When kyanite (Al2SiO5) (+3% uniaxial strain parallel to [001]) is calculated with SevenNet-0+D3(BJ) (machine-learned potential), the strain energy is 6.775 meV atom⁻¹ and the uniaxial tensile stress (negative in compression) is 7.809 GPa.

When Na2PdC2 in P-3m1 (+2.4% biaxial strain in the (0001) plane) is calculated with DFT (LDA), the strain energy is 3.897 meV atom⁻¹ and the average in-plane stress (tensile positive) is 1.627 GPa.

We ran MACE-MPA-0 (machine-learned potential) on CoNiSi4 in P4/mmm ((001) biaxial strain, ε = +1%) and found that its strain energy is 1.541 meV atom⁻¹ and its average in-plane stress (tensile positive) is 1.874 GPa.

When Hf5C2N3 in I4/mmm (-1.2% uniaxial strain parallel to [001]) is calculated with PET-OMat-S (machine-learned potential), the strain energy is 2.674 meV atom⁻¹ and the uniaxial tensile stress (negative in compression) is -6.026 GPa.

We ran rigid-ion Morse (force field) on Sn2SiGeO8 in Immm (+3% biaxial strain in the (001) plane) and found that its strain energy is 35.84 meV atom⁻¹ and its average in-plane stress (tensile positive) is 17.33 GPa.

When MnNi2Al in Fm-3m (-1.5% uniaxial strain parallel to [001]) is calculated with SevenNet-0 (machine-learned potential), the strain energy is 0.199 meV atom⁻¹ and the uniaxial tensile stress (negative in compression) is -0.385 GPa.

When InGaAsSb in P3m1 (+3% shear strain between [0001] and [1-100]) is calculated with CHGNet 0.3.0 (machine-learned potential), the strain energy is 0.089 meV atom⁻¹ and the τ is 0.038 GPa.

We ran PBE+D3 on alpha-NaAlO2 (biaxially strained by +2.4% in the (0001) plane, cell otherwise fixed) and found that its strain energy is 13.22 meV atom⁻¹ and its average in-plane stress (tensile positive) is 8.783 GPa.

When ordered WGe0.8Si1.2 in Cm ((001) biaxial strain, ε = -1%) is calculated with MACE-MPA-0 (machine-learned potential), the strain energy is 4.667 meV atom⁻¹ and the average in-plane stress (tensile positive) is -5.364 GPa.

When KLaSn2O6 in P4/mmm ((110) biaxial strain, ε = +1%) is calculated with PET-OMat-S (machine-learned potential), the strain energy is 2.363 meV atom⁻¹ and the average in-plane stress (tensile positive) is 2.688 GPa.

We ran GFN1-xTB (tight binding) on ordered Sn0.25Ge0.75 in R3m (-1.5% uniaxial strain parallel to [11-20]) and found that its strain energy is 1.381 meV atom⁻¹ and its uniaxial tensile stress (negative in compression) is -1.059 GPa.

When ordered AlP0.5Sb0.5 in P-4m2 (uniaxial [100] strain of +2.4%, laterally clamped) is calculated with DFT-PBE, the strain energy is 4.943 meV atom⁻¹ and the uniaxial tensile stress (negative in compression) is 2.686 GPa.

When InGa6AlN8 in Pm ((010) biaxial strain, ε = -1%) is calculated with PET-OMat-S (machine-learned potential), the strain energy is 2.660 meV atom⁻¹ and the average in-plane stress (tensile positive) is -3.513 GPa.

We ran DFT-PBE on Cd2HgZnSe4 in Cm ((001) biaxial strain, ε = +1%) and found that its strain energy is 1.060 meV atom⁻¹ and its average in-plane stress (tensile positive) is 0.593 GPa.

When moissanite-6H (SiC) ([11-20]–[0001] shear strain: +3.6%) is calculated with SevenNet-l3i5 (machine-learned potential), the strain energy is 4.543 meV atom⁻¹ and the τ is 3.854 GPa.

We ran DFT-PBE on a 2D form of ordered SnS0.5Te0.5 (ε_biax = +1% in plane) and found that its strain energy is 1.824 meV atom⁻¹ and its mean normal membrane stress (tension positive) is 0.617 N/m.